Calculated properties

tetragonal RhHfTe (P4/nmm, No. 129)
functional: r2SCAN
density: 10.62 g/cm³
energy above competing phases: 248 meV/atom
cohesive energy: 5.38 eV/atom
states at Fermi level: 0.34 per eV per atom

tetragonal FePd6Pt4Cd (P4/mmm, No. 123)
functional: r2SCAN
shear modulus: 60 GPa
Young's modulus: 164 GPa

hexagonal ZnMoN2 (P6_3/mmc, No. 194), start: r²SCAN
functional: GW (G0W0@r²SCAN)
calculated band gap: 0.78 eV

monoclinic scandium oxyfluoride
functional: r2SCAN
shear modulus: 69 GPa
Young's modulus: 181 GPa

tetragonal Tc2Si (I4/mmm, No. 139), (102) surface
functional: r2SCAN
surface energy: 2.55 J/m2

orthorhombic MoGaB (Cmcm, No. 63), neutral missing Ga atom (VGa), Ga-rich limit
functional: r2SCAN
defect formation energy: 0.56 eV

monoclinic Zr2TeI2 (Cm, No. 8)
functional: rev-vdW-DF2
volume: 28.9 Å³/atom

orthorhombic Be2Al5Si2As9 (C222_1, No. 20)
functional: HSE06
volume: 21.1 Å³/atom

orthorhombic HgAlPSe (Pca2_1, No. 29)
functional: HSE06
calculated band gap: 2.08 eV

trigonal AgTi3Se6 (P-31m, No. 162)
functional: r2SCAN
density: 5.37 g/cm³
energy above competing phases: 21 meV/atom
cohesive energy: 4.35 eV/atom

Ag3SBr (Cm), no spin
functional: r²SCANh
energy of formation: -0.29 eV/atom

CdZn3(SeH)Se3Cl (P21/m)
functional: HSE06+D3
volume: 22.5 Å³/atom

cubic MgAl7Sb8 (F-43m, No. 216)
functional: r2SCAN
bulk modulus: 52 GPa

monoclinic NaMgCd3InO6 (C2, No. 5), missing O atom (VO)
functional: the study of a defect in HSE06 (with r²SCAN's lattice and size correction)
defect's donor level by HSE06, below the conduction-band bottom: 0.09 eV

monoclinic SrO2·8H2O (P2/c, No. 13)
functional: r²SCAN+rVV10
hole self-trapping energy: 1.71 eV
depth of the self-trapped hole's level: 3.54 eV

orthorhombic VAlGe (Fdd2, No. 43)
functional: r²SCAN+rVV10
density: 5.79 g/cm³
energy above competing phases: 35 meV/atom
cohesive energy: 4.52 eV/atom
states at Fermi level: 0.30 per eV per atom

Sr3Nb2O7 (I4/mmm), (110) surface
functional: r2SCAN
surface energy: 1.18 J/m2

epsilon-Bi2O3 (Pccn)
functional: r²SCAN+rVV10
shear modulus: 29 GPa
Young's modulus: 69 GPa
experimental value: Bi2O3 (β (tetragonal)): Young's modulus = 90 GPa (490 nm film on fused quartz, (021) oriented, nanoindentation)

Pt3Tl2Ga (P6/mmm)
functional: r2SCAN
density: 14.41 g/cm³
energy above competing phases: 14 meV/atom
cohesive energy: 4.37 eV/atom
states at Fermi level: 0.24 per eV per atom

trigonal LaErO3 (P3m1, No. 156)
functional: r2SCAN
remark: 4f moments left out
net moment: 0.00 μB/atom

tetragonal KCu2AsS4 (I-42m, No. 121)
functional: r²SCAN+rVV10
shear modulus: 16 GPa
Young's modulus: 44 GPa

monoclinic K3Sr16Sm5As2S22 (C2/m, No. 12)
functional: HSE06
remark: 4f levels left out
calculated band gap with spin-orbit coupling: 1.89 eV

tetragonal Tm2RuAl (P4/mmm, No. 123), (001) surface
functional: r2SCAN
surface energy: 1.35 J/m2

Mg11Ni24VO36 (Cmmm)
functional: r²SCAN+U
shear modulus: 116 GPa
Young's modulus: 290 GPa

orthorhombic TaOsIr (Pnma, No. 62), (013) surface
functional: r2SCAN
work function: 4.72 eV

tetragonal MgHgIn4Se8 (P-4, No. 81)
functional: r²SCAN+rVV10
shear modulus: 16 GPa
Young's modulus: 42 GPa

Co3CuGa4 (Im-3m)
functional: r²SCAN+D3
shear modulus: 75 GPa
Young's modulus: 197 GPa

tetragonal LiIn2AlSb2Te2 (P-4m2, No. 115)
functional: r²SCAN+rVV10
density: 4.92 g/cm³
cohesive energy: 3.13 eV/atom

Fe7NiAuB8 (Pmmn)
functional: r2SCAN
remark: the magnetic order is undecided
net moment: 0.53 μB/atom

tetragonal TaRh (P4/mmm, No. 123)
functional: r2SCAN
root-mean-square Fermi velocity: 6.90 10⁵ m/s
plasma frequency along a: 7.42 eV
plasma frequency along b: 7.42 eV
plasma frequency along c: 7.60 eV

tetragonal KNaSr2Ir6Si6 (P4mm, No. 99)
functional: r²SCAN+rVV10
density: 8.52 g/cm³
energy above competing phases: 26 meV/atom
cohesive energy: 5.79 eV/atom
states at Fermi level: 0.22 per eV per atom

K3SiH3S2 (I4cm)
functional: HSEsol
volume: 22.1 Å³/atom